r2SCAN meta-GGA gives La3Mg3PdIn2 in P-62m an imaginary part of the interband dielectric function at 0.5 eV of 69, an imaginary part of the interband dielectric function at 0.75 eV of 41, an imaginary part of the interband dielectric function at 1 eV of 30, an imaginary part of the interband dielectric function at 1.25 eV of 24, an imaginary part of the interband dielectric function at 1.5 eV of 23 and an imaginary part of the interband dielectric function at 2 eV of 21.
r2SCAN meta-GGA predicts that PbTh2N2 in I4/mmm has a minimum Th–N interatomic distance of 2.33 Å and a minimum Pb–Th interatomic distance of 3.82 Å.
HSE06 hybrid DFT gives Cs3LiMg2Br8 in P-3m1 a calculated bandgap of 5.52 eV.
r2SCAN+rVV10 shifted to the HSE06 gap predicts that C9H12O4 in P1 has a photon energy at which the direct absorption coefficient reaches 1 μm⁻¹ of 4.55 eV, a calculated offset of the absorption onset above the band gap of 0.00 eV, a photon energy at which the direct absorption coefficient reaches 10 μm⁻¹ of 4.70 eV, a coefficient of direct absorption for 589 nm light of 0.00 per μm and an ideal PCE at 0.5 μm absorber thickness (direct transitions only) of 0.0 %.
r2SCAN meta-GGA gives CaSn3 in Pm-3m a stiffness matrix element C11 of 81.8 GPa, a stiffness matrix element C12 of 33.6 GPa and a stiffness matrix element C44 of 29.7 GPa.
r2SCAN meta-GGA predicts that PdAsO4·H2O in C2/c has a hole mass mh at 8 degrees from [101] of 2.3 m_0, a hole eff. mass (b direction) of 4.8 m_0 and a hole mass mh at 12 degrees from [10−1] of 16 m_0.
r2SCAN+rVV10 gives Rb2BiUTe4 in P2/m a magnetic moment of 0.00 μ_B/atom.
r2SCAN+rVV10 shifted to the HSE06 gap gives K5CoPoO2 in P4/mmm a calculated offset of the absorption onset above the band gap of 0.00 eV, a photon energy at which the direct absorption coefficient reaches 10 μm⁻¹ of 2.52 eV, a coefficient of direct absorption for 589 nm light of 0.00 per μm and an ideal PCE at 0.5 μm absorber thickness (direct transitions only) of 16.2 %.
r2SCAN+rVV10 shifted to the HSE06 gap gives CsTiSbO4 in P21/m a photon energy at which the direct absorption coefficient reaches 1 μm⁻¹ of 4.42 eV, a calculated offset of the absorption onset above the band gap of 0.08 eV, a photon energy at which the direct absorption coefficient reaches 10 μm⁻¹ of 4.56 eV, a coefficient of direct absorption for 589 nm light of 0.00 per μm and an ideal PCE at 0.5 μm absorber thickness (direct transitions only) of 0.0 %.
r2SCAN+rVV10 predicts that CsRbSnTeS2 in C2/m has a magnitude of CQ(Rb) of 7.41 MHz, a highest NQR transition frequency for Rb of 3.96 MHz, an electric field gradient Vzz at Sn of -13.8 ×10²¹ V/m², an EFG asymmetry parameter η at the Sn site of 0.87, an electric field gradient Vzz at Te of 64.6 ×10²¹ V/m² and an EFG asymmetry parameter η at the Te site of 0.03.
r2SCAN meta-GGA gives Fe9Co7 in Pm-3m a wavelength of the dip in reflectivity of 490 nm and a reflectance at the local minimum of the reflection spectrum of 51 %.
r2SCAN meta-GGA predicts that BaPdZnIn2 in P4/nmm has a mean Bader atomic volume of barium of 27.4 Å³, a mean Bader atomic volume of palladium of 26.3 Å³, a mean Bader atomic volume of zinc of 21.7 Å³ and a mean Bader atomic volume of indium of 25.3 Å³.
Measurements on TiGe2 (TiSi2 type, Fddd) find a density of 6.69 g/cm³ (X-ray). r2SCAN meta-GGA gives TiGe2 (titanium digermanide) in Cmcm a G of 79.8 GPa, a Young's modulus of 195 GPa, a Poisson's ratio of 0.22, a density of 6.65 g/cm^3, a B of 114 GPa and an AU of 0.18.
r2SCAN meta-GGA predicts that GdCu2 in Imma has a ρ × λ (worst axis) of 21.4 ×10⁻¹⁶ Ω m².
r2SCAN+rVV10 predicts that C16H12Cl2O4 in P-1 has an effective mass of electrons of 8.20 m_0.
r2SCAN meta-GGA gives SrMg2IrGa in P4/mmm a magnetic moment of 0.05 μ_B/atom.